Simulation summary

| compound | symmetry | system | theory | remark | result |
|---|---|---|---|---|---|
| rhombohedral Bi₃Sb₃WO₁₂ | #146 | - | DFT-HSE06 | doubtful: it includes the strain energy of another functional's geometry | energy of mixing from Bi6WO12 and Sb6WO12 in the R-3 structure 8.007 meV/atom |
| monoclinic RuGe₂ | #12 | - | DFT-PBEsol | - | volume 15.3 Å³ per atom |
| CaY2Ag2Au | I4mm | - | MACE-MPA-0 (machine-learned potential) | - | elastic constant C44 25.64 GPa; Poisson's ratio (Hill average) 0.284; longitudinal speed of sound in a polycrystal 3.446 km/s; transverse speed of sound in a polycrystal 1.893 km/s; elastic Debye temperature 216.4 K |
| SnPt2S2Se4 | Cm | - | rVV10 | without LO-TO splitting | highest zone-center phonon 277 cm⁻¹ |
| tetragonal Mg₂Sc₂Ni | #139 | -2% (001) biaxial strain | MACE-MPA-0 (machine-learned potential) | - | lowest optical phonon at the zone centre (negative if imaginary) 96.81 cm⁻¹ |
| trigonal Sr₃Ga₃Ge₂SbO₁₄ | #150 | -1.5% (0001) biaxial strain | evGW@r2SCAN | - | calculated band gap 6.32 eV |
| cubic CaNbOsGa | #216 | - | LAK | - | volume 17.6 Å³ per atom |
| orthorhombic Ba₂CuIrGe₆ | #38 | - | DFT-PBEsol | - | lowest optical phonon at the zone centre (negative if imaginary) 79.37 cm⁻¹ |